{"formula": "ScIr2In", "sg": "Fm-3m", "xc": "r²SCAN+rVV10", "volume [Å³/atom]": 16.5}
{"formula": "pyrite-type GeN2", "xc": "hybrid DFT (HSE06)", "computed band gap [eV]": 3.85}
{"formula": "O3ScY", "sg": "Imma", "xc": "DFT (r2SCAN)", "lowest optical phonon at the zone centre (negative if imaginary) [cm⁻¹]": -100.5}
{"formula": "Ge2NiPtTi2", "sg": "R3m", "xc": "DFT-PBEsol", "elastic constant C13 [GPa]": 104.4, "elastic constant C33 [GPa]": 285.9, "elastic constant C44 [GPa]": 70.69, "Poisson's ratio (Hill average)": 0.303, "longitudinal speed of sound in a polycrystal [km/s]": 5.508, "transverse speed of sound in a polycrystal [km/s]": 2.927}